{"compound": "amorphous In-Ga oxide (In:Ga = 1:1)", "system": "Ga atom (bonded to 4 O at 1.82 to 1.96 Å), defect-free, quenched sample 3", "method": "HSE06 on r2SCAN geometries", "remark": "such values missed their lab check; a learned potential made the glass; the sign means little, as η is near 1", "C_Q (e²qQ/h) of ⁷¹Ga [MHz]": 24.1}
{"compound": "amorphous InGaZnO4 of low density (5.24 g/cm³)", "system": "Ga atom (bonded to 5 O at 1.88 to 1.97 Å), defect-free, quenched sample 8", "method": "HSE06 on r2SCAN geometries", "remark": "such values missed their lab check; a learned potential made the glass", "C_Q (e²qQ/h) of ⁷¹Ga [MHz]": 10.0}
{"compound": "a-Ga2O3", "system": "Ga atom (bonded to 4 O; 2.76 Å from the defect) at an O vacancy holding one H (charge -1; as H on metal; the missing O was bonded to 3 Ga; nearest metals Ga at 1.7 Å, Ga at 1.9 Å, Ga at 2.3 Å, Ga at 3.4 Å and Ga at 3.6 Å)", "method": "HSE06 on r2SCAN geometries", "remark": "such values missed their lab check; a learned potential made the glass; metals trap two of the electrons, and in HSE06 such forms are almost never as stable as charge +1", "C_Q (e²qQ/h) of ⁷¹Ga [MHz]": 21.5}
{"compound": "In-Ga-Zn oxide (amorphous, 2:1:3 metal atomic ratio)", "system": "Ga atom (neighbours O at 1.86, 1.90, 1.92, 2.03 and 2.05 Å; nearest metal Zn at 2.70 Å; 3.94 Å from the defect) at interstitial H (charge +1; as a hydroxyl; nearest metals Zn at 2.5 Å, In at 2.7 Å, In at 2.7 Å, In at 2.7 Å and Zn at 2.9 Å)", "method": "r2SCAN meta-GGA", "remark": "such values missed their lab check; a learned potential made the glass; includes a lasting rearrangement of the glass", "C_Q (e²qQ/h) of ⁷¹Ga [MHz]": -26.1, "EFG tensor asymmetry": 0.45}
{"compound": "In-Ga-Zn oxide (amorphous, 2:2:1 metal atomic ratio)", "system": "Ga atom (bonded to 4 O; 3.45 Å from the defect) at interstitial H (charge -1; as a hydroxyl; nearest metals Ga at 2.7 Å, In at 2.7 Å, In at 2.8 Å, In at 2.9 Å and In at 3.1 Å)", "method": "r2SCAN meta-GGA", "remark": "such values missed their lab check; a learned potential made the glass; metals trap two of the electrons, and in HSE06 such forms are almost never as stable as charge +1; the sign means little, as η is near 1", "C_Q (e²qQ/h) of ⁷¹Ga [MHz]": 16.5, "EFG tensor asymmetry": 0.92}
{"compound": "In-Ga-Zn oxide (amorphous, 2:1:1 metal atomic ratio)", "system": "Ga atom (bonded to 5 O at 1.81 to 2.16 Å), undefected host, quenched structure no. 7", "method": "r2SCAN with semicore states", "remark": "such values missed their lab check; a learned potential made the glass", "C_Q (e²qQ/h) of ⁷¹Ga [MHz]": 19.5}
{"compound": "amorphous Ga-Zn-O with Ga:Zn = 5:1", "system": "Ga atom (bonded to 5 O at 1.87 to 2.16 Å), undefected host, quenched structure no. 1", "method": "r2SCAN meta-GGA", "remark": "such values missed their lab check; a learned potential made the glass", "C_Q (e²qQ/h) of ⁷¹Ga [MHz]": 15.7, "EFG tensor asymmetry": 0.46}
{"compound": "amorphous In-Ga-O with In:Ga = 1:2", "system": "Ga atom (bonded to 5 O; 3.52 Å from the defect) at interstitial H (charge +1; as a hydroxyl; nearest metals Ga at 2.5 Å, Ga at 2.5 Å, Ga at 2.7 Å, Ga at 3.3 Å and Ga at 3.5 Å)", "method": "HSE06 on r2SCAN geometries", "remark": "such values missed their lab check; a learned potential made the glass; the sign means little, as η is near 1", "C_Q (e²qQ/h) of ⁷¹Ga [MHz]": 23.2}
{"compound": "In-Ga-Zn oxide (amorphous, 3:1:2 metal atomic ratio)", "system": "Ga atom (bonded to 4 O at 1.79 to 1.95 Å), undefected host, quenched structure no. 4", "method": "LAK on r2SCAN geometries", "remark": "such values missed their lab check; a learned potential made the glass", "C_Q (e²qQ/h) of ⁷¹Ga [MHz]": 24.5}
{"compound": "In-Ga-Zn oxide (amorphous, 1:4:1 metal atomic ratio)", "system": "Ga atom (neighbours O at 1.88, 1.95, 1.96 and 2.17 Å; H at 1.58 Å; nearest metal Ga at 3.06 Å; 1.58 Å from the defect) at an O vacancy holding one H (charge +1; as H on metal; the missing O was bonded to 1 In and 2 Ga; nearest metals Ga at 1.9 Å, In at 2.5 Å, Ga at 2.9 Å, Ga at 2.9 Å and Ga at 3.3 Å)", "method": "r2SCAN meta-GGA", "remark": "such values missed their lab check; a learned potential made the glass", "C_Q (e²qQ/h) of ⁷¹Ga [MHz]": -20.4, "EFG tensor asymmetry": 0.87}
{"compound": "amorphous In-Ga-Zn oxide (In:Ga:Zn = 1:3:2)", "system": "Ga atom (with a share of the trapped electrons; neighbours O at 1.90, 1.91 and 1.95 Å; nearest metal Zn at 2.36 Å; 3.81 Å from the defect) at an O vacancy holding one H (charge -1; as H on metal; the missing O was bonded to 2 In, 1 Ga and 1 Zn; nearest metals Ga at 1.8 Å, In at 1.9 Å, Zn at 2.6 Å, In at 3.0 Å and Ga at 3.6 Å)", "method": "HSE06 on r2SCAN geometries", "remark": "such values missed their lab check; a learned potential made the glass; it may ionize in a larger cell; metals trap two of the electrons, and in HSE06 such forms are almost never as stable as charge +1", "C_Q (e²qQ/h) of ⁷¹Ga [MHz]": -23.9, "EFG tensor asymmetry": 0.81}
{"compound": "In-Ga-Zn oxide (amorphous, 5:1:6 metal atomic ratio)", "system": "Ga atom (bonded to 4 O; 2.67 Å from the defect) at an O vacancy (charge +2; the missing O was bonded to 1 In, 1 Ga and 1 Zn; nearest metals Zn at 2.4 Å, Ga at 2.7 Å, In at 2.8 Å, Zn at 3.2 Å and Zn at 3.3 Å)", "method": "r2SCAN meta-GGA", "remark": "such values missed their lab check; a learned potential made the glass", "C_Q (e²qQ/h) of ⁷¹Ga [MHz]": 32.2, "EFG tensor asymmetry": 0.41}
{"compound": "In-Ga-Zn oxide (amorphous, 1:2:1 metal atomic ratio)", "system": "Ga atom (neighbours O at 1.84, 1.85 and 1.88 Å; H at 1.56 Å; nearest metal Ga at 3.09 Å; 1.56 Å from the defect) at an O vacancy holding one H (charge -1; as H on metal; the missing O was bonded to 1 In, 1 Ga and 1 Zn; nearest metals Ga at 1.7 Å, In at 2.1 Å, Zn at 2.5 Å, Ga at 2.9 Å and Ga at 3.1 Å)", "method": "HSE06 on r2SCAN geometries", "remark": "such values missed their lab check; a learned potential made the glass; it may ionize in a larger cell; metals trap two of the electrons, and in HSE06 such forms are almost never as stable as charge +1", "C_Q (e²qQ/h) of ⁷¹Ga [MHz]": 16.1, "EFG tensor asymmetry": 0.61}
{"compound": "amorphous Ga-Zn-O with Ga:Zn = 2:1", "system": "Ga atom (bonded to 4 O at 1.83 to 1.92 Å), undefected host, quenched structure no. 2", "method": "LAK on r2SCAN geometries", "remark": "such values missed their lab check; a learned potential made the glass", "C_Q (e²qQ/h) of ⁷¹Ga [MHz]": 34.0}